Simulation summary

amorphous phase of InGaZnO₄ (3 K/ps quench), Zn atom (with a share of the trapped electrons; neighbours O at 2.01, 2.02 and 2.04 Å; nearest metal In at 2.65 Å; 1.52 Å from the defect) at an O vacancy (charge 0; the missing O was bonded to 2 In, 1 Ga and 1 Zn; nearest metals Zn at 1.5 Å, In at 1.9 Å, Ga at 2.1 Å, In at 3.0 Å and Ga at 3.6 Å)
functional: DFT (r2SCAN)
remark: such values missed their lab check; a learned potential made the glass; includes a lasting rearrangement of the glass
⁶⁷Zn NMR quadrupolar coupling parameter C_Q: 20.9 MHz
asymmetry parameter of the nuclear quadrupole interaction: 0.34